quartz (silica) [P3221], S atom occupying an O lattice site complexed with a N atom occupying an O lattice site, charge +1, C1 symmetry, local vibrational mode: the only one, in a phonon gap; r2SCAN meta-GGA (remark: its lab check passed, but had no case like this); harmonic wavenumber 945 cm-1; harmonic wavenumber (¹⁵N in place of ¹⁴N at the defect's N) 921 cm-1
β-Si3N4(0001) with 6.0 NH2 and 6.0 NH per nm², band of the bend of CH bonded to two C and Hf (the 4th highest in wavenumber of 5 such; 2 modes per cell) at the reacting site after the step N-H* + HfCp(NMe2)3 → N-Hf(C5H5)(NMe2)2* + HNMe2, 1.5 nm² cell; r²SCAN+rVV10 (remark: such values missed their lab check in r2SCAN+rVV10; the product may have lower forms); harmonic wavenumber (intensity-weighted mean) 923 cm-1; harmonic wavenumber with D in place of H 739 cm-1
Si (silicon), N at an interstitial site complexed with C at an interstitial site, charge 0, Cs symmetry, local vibrational mode: the 4th highest of 6, shared by the defect's N and C; r2SCAN meta-GGA; harmonic wavenumber 731 cm-1; harmonic wavenumber (¹⁵N in place of ¹⁴N at the defect's N) 718 cm-1; harmonic wavenumber (¹³C in place of ¹²C at the defect's C) 716 cm-1